Calculations on Cu₃AuGa₄Te₈ (P1) with r²SCAN+rVV10 yield a volume of 27.5 Å3/atom.